DFT results

Within HSE, Ni$_2$RuIr$_2$ intermetallic [Immm, orthorhombic] is found to have a computed band gap of 0.0 eV. Within HSE, the cesium sodium titanium fluoride Cs$_2$NaTiF$_6$ [C2/m, monoclinic] is found to have a computed band gap of 3.3 eV. Within HSE, the barium lead manganese bromide BaPb$_2$MnBr$_8$ [P2/m, monoclinic] is found to have a computed band gap of 3.8 eV. the manganese tin oxide Mn$_2$Sn$_3$O$_8$ [C2/m, monoclinic] was studied in HSE, where its computed band gap equals 2.1 eV. BrH$_4$K$_5$ [R$\bar{3}$m, rhombohedral] was studied in HSE, where its computed band gap equals 4.6 eV. BiMn2Se4 [Cmcm] was studied in HSE, where its computed band gap equals 0.0 eV. Within HSE, 3R-AgNiO2 [R-3m] is found to have a computed band gap of 0.0 eV. Ag$_2$FeGeS$_4$ [I$\bar{4}$, tetragonal] was studied in HSE, where its computed band gap equals 2.2 eV. Within r²SCAN, the silver neptunium oxide AgNpO$_4$ [P2$_1$/c, monoclinic] is found to have a computed band gap of 0.5 eV. CrRuGa intermetallic [I4mm, tetragonal] was studied in r²SCAN, where its computed band gap equals 0.0 eV. Cd$_2$In$_2$Li$_2$NiPd [P$\bar{4}$m2, tetragonal] was studied in r²SCAN, where its computed band gap equals 0.0 eV. PdAu$_2$Al$_2$ intermetallic [Cmc2$_1$, orthorhombic] was studied in r²SCAN, where its computed band gap equals 0.0 eV.